r2SCAN run on titanium niobium antimonide (Ti2NbSb) (space group P4/mmm) finished: ΔE_f = -0.40 eV atom⁻¹
HSE06 run on LiSbTe2 (space group R-3m) finished: electron effective mass m* = 0.17 m0
r2SCAN+D3(BJ)-ATM run on Fr2PBr5 (space group I4mm) finished: ΔE_f = -1.36 eV atom⁻¹
PBEsol run on CoAl2 intermetallic (space group Fm-3m) finished: frequency of the highest optical mode at Γ in the computed cell = 340.9 cm-1, Poisson's ratio (Hill) = 0.323, longitudinal wave velocity of the polycrystalline aggregate = 6.724 km/s, aggregate shear-wave velocity V_S = 3.440 km/s, Debye temperature Θ_D from the average sound velocity = 468.7 K
r2SCAN run on CaIn2PbI5Br (space group P1) finished: reciprocal of the direction-averaged inverse hole effective mass = 2.783 m0, frequency of the highest optical mode at Γ in the computed cell = 172.5 cm-1, E_mix (ref. CaIn2PbBr6 and CaIn2PbI6, both R3) = 2.461 meV/atom
HSE06 run on barium ruthenium indium oxide (Ba2RuInO6) (space group Fm-3m), (111) in-plane biaxial strain of +1.5% (remark: not the ground state) finished: net spin moment = 0.30 μB per atom
SCAN run on YHf2Rh3 intermetallic (space group P4/mmm) finished: ΔE_f = -1.01 eV atom⁻¹
r2SCAN run on iron germanide (Fe9Ge) (space group C2/m), 5 GPa finished: minimum optical phonon frequency ω_min at the Γ point (imaginary modes negative) = 136.7 cm-1
PBE0 run on ordered Ga0.75Al0.25P0.25As0.75 (space group P3m1), (0001) in-plane biaxial strain of -1% finished: calculated bandgap energy = 2.50 eV
PBEsol run on niobium molybdenum ruthenium nitride (NbMo2RuN4) (space group P3m1) finished: stiffness matrix element C33 = 606.0 GPa, stiffness matrix element C44 = 126.8 GPa, Poisson's ratio (Hill) = 0.291, longitudinal wave velocity of the polycrystalline aggregate = 7.444 km/s, aggregate shear-wave velocity V_S = 4.038 km/s, Debye temperature Θ_D from the average sound velocity = 622.5 K
PBEsol run on strontium yttrium scandium telluride (SrYScTe4) (space group P2/m), (001) in-plane biaxial strain of +2.4% finished: strain energy = 7.694 meV/atom, mean in-plane stress σ_∥ (positive = tensile) = 1.450 GPa
r2SCAN+D3(BJ) run on ordered Hf0.5Zr0.5S2 (space group P-3m1), 2/2 SL finished: volume per atom = 22.4 Å³ per atom